Calculated properties

According to r2SCAN+rVV10, NaTl<sub>4</sub>Np<sub>3</sub>S<sub>8</sub> [R-3m] has a theoretical band gap with spin-orbit coupling of 0.00 eV. According to r²SCAN, LaGa<sub>6</sub>Al [P4/mmm] has an energy of formation of -0.34 eV/atom.